First-principles data

With DFT-HSE06, we obtain for Fe on Sn's site in rutile SnO2 in P42/mnm (charge +1, spin 3/2, about D2h symmetry, nucleus: Sn with 6 O at 2.04 to 2.12 Å, 3.17 Å from the atom with the most spin, mean of 2 alike) (remark: the ground state is unsure; the isotropic part lacks core polarization) a smallest-magnitude principal value of the ¹¹⁹Sn hyperfine tensor of -80.0 MHz, an intermediate-magnitude principal value of the ¹¹⁹Sn hyperfine tensor of -80.3 MHz and a tin-119 hyperfine tensor eigenvalue with the largest absolute value of -91.9 MHz.